Simulation summary

When monoclinic ordered BaI<sub>0.5</sub>Cl<sub>1.5</sub> (Cm, No. 8) is calculated with r2SCAN+rVV10 (remark: doubtful), the direction-averaged hole mass m<sub>h</sub> (harmonic mean) is 1.624 m_0. When FeB-type TiSi (Pnma) (+1.6% biaxial strain in the (100) plane) is calculated with PET-MAD-S 1.6 (machine-learned potential), the lowest zone-center optical phonon frequency (negative if imaginary) is 160.1 cm^-1. When rhombohedral Cs<sub>3</sub>Cu<sub>3</sub>As<sub>2</sub> (R-3m, No. 166) is calculated with TM, the formation enthalpy is -0.24 eV atom⁻¹. We ran HSE06 on orthorhombic ordered In<sub>0.25</sub>Ga<sub>0.75</sub>P<sub>0.25</sub>Sb<sub>0.5</sub>As<sub>0.25</sub> (Pmm2, No. 25) (-3% uniaxial strain along [001], other dimensions held) and found that its nearest-neighbor distance averaged over all atoms is 2.490 angstrom, its shortest P–X distance (X in the first shell) is 2.406 angstrom and its d<sub>max</sub> from P to its first coordination shell is 2.542 angstrom. We ran MS1 on rhombohedral Pt<sub>2</sub>Cu<sub>3</sub> (R-3m, No. 166) and found that its electronic density of states near the Fermi level (within about 0.2 eV) is 0.359 states/eV per atom. When tetragonal AgAlGeO<sub>4</sub> (I-4, No. 82) is calculated with RPA@r2SCAN, the formation enthalpy is -2.02 eV atom⁻¹. We ran r2SCAN+SOC on rhombohedral Rb<sub>4</sub>ZnP<sub>2</sub> (R-3m, No. 166) and found that its formation enthalpy is -0.50 eV atom⁻¹. When rhombohedral Lu<sub>2</sub>Al<sub>2</sub>GaN<sub>5</sub> (R-3m, No. 166) (-3.6% uniaxial strain along [1-100]) is calculated with PBE0, the calculated VBM–CBM gap is 2.74 eV.